Simulation summary

DFT-PBEsol predicts that 8H-silicon carbide ([11-20]–[1-100] shear strain: +3.6%) has a calculated band gap of 1.33 eV. In the lab, unstrained SiC (8H, P63mc) shows a band gap of 2.86 eV (indirect, exciton gap).
r²SCAN+rVV10 gives Sn₄HfS₈Se₂ in #156 a density of 5.032 g/cm³, a mean distance to the nearest neighbour of 2.585 Å, a lattice constant a of 3.683 Å, a lattice constant c of 29.99 Å and a mean distance from the Hf site to its 6 nearest neighbours of 2.601 Å.
r²SCAN+SOC predicts that FeCuCaP₂ in #119 (remark: not the ground state) has a density of states within about 0.2 eV of the Fermi level of 0.296 states/eV per atom, a largest spin moment on one atom of 2.102 μB and a largest orbital moment on one atom, in size of 0.048 μB.
r²SCAN+D3(BJ) predicts that Nb₅Se₂ in #139 (remark: without LO-TO splitting) has a top optical phonon of 237 cm-1.
HSEsol gives AlCr₂ScO₆ in #146 a bulk modulus of 243 GPa.
TPSS predicts that Sn₂Pd₃Ag₃ in #160 (remark: doubtful: it includes the strain energy of another functional's geometry) has an energy of formation of -0.32 eV/atom.
DFT-HSE06 gives Sn₂CdPb₂S₅ in #166 (+1% isotropic strain within the (0001) plane) a lattice constant a of 4.150 Å, a lattice constant c of 49.62 Å, a density of 6.222 g/cm³, a mean distance to the nearest neighbour of 2.895 Å, a shortest distance from Sn to its first shell of neighbours of 2.911 Å and a longest distance from Sn to its first shell of neighbours of 2.916 Å.
PET-OMAD-S (machine-learned potential) predicts that AlRbP in #12 (-0.8% [010] uniaxial strain) has an energy relative to the unstrained cell of 0.318 meV/atom and a uniaxial stress, positive in tension of -0.487 GPa.
DFT-r2SCAN gives AlBNP in P3m1 a lattice constant a of 3.145 Å, a lattice constant c of 16.02 Å, a density of 3.004 g/cm³ and a mean distance to the nearest neighbour of 1.848 Å.
PBEsol+U+D3(BJ) predicts that Cu₂SrO₂ in #141 (+1% isotropic strain within the (100) plane) has a calculated smallest direct gap of 1.957 eV. Measurements on unstrained Cu2SrO2 (tetragonal, I41/amd) find a band gap of 3.3 eV (direct).
r²SCAN+D3(BJ) gives In3Ga5Se5S3 in P3m1 (at 0.5 GPa) a calculated smallest direct gap of 1.239 eV.
DFT-r2SCAN predicts that SrAg2SiO3Se in P1 has a volume of 17.2 Å³/atom.
DFT-r2SCAN gives TiCa₄SiO₈ in #65 (remark: doubtful) a mean electron mass of 1.23 m_e.
rVV10 gives ordered NbTe₁.₂₅S₀.₇₅ in #8 an energy of formation of -0.67 eV/atom.
DFT-HSE06 predicts that In2Si2O7 in C2/m has a calculated smallest direct gap of 4.811 eV.
MACE-MPA-0 (machine-learned potential) predicts that Ta₂YLaO₈ in #5 (+1% isotropic strain within the (001) plane) has a volume of 13.5 Å³/atom.